{"compound": "MgPd₃Au", "space_group": "C2/c", "method": "r2SCAN meta-GGA", "V/N [Å3/atom]": 16}
{"compound": "GdVB₄", "space_group": "Pbam", "method": "r2SCAN meta-GGA", "V/N [Å3/atom]": 10}
{"compound": "KAgTe", "space_group": "P6₃/mmc", "method": "r²SCAN+rVV10", "V/N [Å3/atom]": 31}
{"compound": "Ca₂RhPt₃Sn₄", "space_group": "P4̄m2", "method": "r2SCAN meta-GGA", "V/N [Å3/atom]": 22}
{"compound": "Ba4Pd3NbO12", "space_group": "R-3m", "method": "r2SCAN meta-GGA", "V/N [Å3/atom]": 14}
{"compound": "La₄As₂PSe", "space_group": "P2/m", "method": "r²SCAN+rVV10", "V/N [Å3/atom]": 29}
{"compound": "K3TlY2O6", "space_group": "C2/m", "method": "r2SCAN meta-GGA", "V/N [Å3/atom]": 16}
{"compound": "CoNpF6", "space_group": "C2/m", "method": "r²SCAN+U", "V/N [Å3/atom]": 17}